Calculated properties

When Be1 Cu2 Se4 Sn1 (Aem2, #39) is calculated with LDA (remark: doubtful: it includes the strain energy of another functional's geometry), the energy difference ΔE with respect to the I$\bar{4}$ ordered configuration is 67.56 meV/atom.

We ran sX-LDA on Fr2 Li1 Na1 Se2 (P$\bar{4}$m2, #115) (ε_[100] = +1.5%, uniaxial) and found that its theoretical band gap is 2.17 eV.

We ran MS-PBEl on Ca2 S2 Se1 Te1 (Pmm2, #25) (remark: doubtful: it includes the strain energy of another functional's geometry) and found that its formation energy is -1.27 eV/atom.

When Cu2 Si2 U1 (I4/mmm, #139) is calculated with r²SCAN, the formation energy is -0.43 eV/atom.

When Al4 As3 Ga1 P2 (R3m, #160) (strained +3.6% in shear between [11$\bar{2}$0] and [0001]) is calculated with r²SCAN, the theoretical direct gap E$_{g}$,dir is 1.978 eV.

When A15 trichromium silicide is calculated with HSE06, the electronic DOS in a window of about ±0.2 eV centered on the Fermi energy is 0.408 states/eV per atom.

We ran PET-OMAD-S (machine-learned potential) on Ti4AuHgC2 (P-6m2) and found that its lowest optical-branch frequency at the BZ center (negative for an imaginary mode) is 52.99 cm^-1.

We ran MACE-MPA-0 (machine-learned potential) on Cl1 Eu1 F1 (P4/nmm, #129) (ε_[001] = +1%, uniaxial) and found that its atomic volume is 19.1 Å3/atom.

When W2CrMn (Fm-3m) is calculated with HSE06, the atomic volume is 13.3 Å3/atom.

We ran optPBE-vdW on Re3 S4 Ta1 Te4 (Pm, #6) and found that its electronic DOS in a window of about ±0.4 eV centered on the Fermi energy is 0.233 states/eV per atom.

When Ga1 In3 Se4 (P3m1, #156) (ε_[11$\bar{2}$0] = -1.6%, uniaxial) is calculated with r²SCAN+D3(BJ), the cell parameter a is 3.949 Å, the lattice constant c is 16.78 Å, the density is 5.404 g/cc, the mean NN distance is 2.592 Å, the shortest Se–X distance (X in the first shell) is 2.509 Å and the distance from Se to its farthest first-shell neighbor is 2.628 Å.

We ran r²SCAN on B2 Ge1 Mg1 O6 (R$\bar{3}$, #148) and found that its threshold energy for strong absorption (10 per micrometer) is 6.523 eV, its optical reflectance for 589 nm light is 7.868 %, its real part of the complex refractive index at 589 nm is 1.780, its optical constant k at λ = 589 nm is 0.000, its real part of the complex refractive index at 193 nm is 2.120 and its optical constant k at λ = 193 nm is 0.120.

We ran r²SCAN+SOC on Ru4 Ta5 W1 (P4/mmm, #123) and found that its atomic volume is 15.9 Å3/atom.

When Bi2 S4 Sr1 (Cmcm, #63) is calculated with r²SCAN+D3(BJ), the atomic volume is 25.9 Å3/atom.

When As3 Ga1 In3 Sb1 (Cm, #8) is calculated with GGA-PBEsol, the optical reflectance for 589 nm light is 39.42 %, the real part of the complex refractive index at 589 nm is 3.697, the optical constant k at λ = 589 nm is 1.533, the real part of the complex refractive index at 193 nm is 0.897 and the optical constant k at λ = 193 nm is 2.243.

We ran GGA-PBEsol on Co1 Fe3 Nb2 (P6$_{3}$/mmc, #194) (P = 8 GPa) and found that its cell parameter a is 4.639 Å, its lattice constant c is 7.712 Å, its density is 9.525 g/cc, its mean NN distance is 2.440 Å, its shortest Co–X distance (X in the first shell) is 2.361 Å and its distance from Co to its farthest first-shell neighbor is 2.361 Å.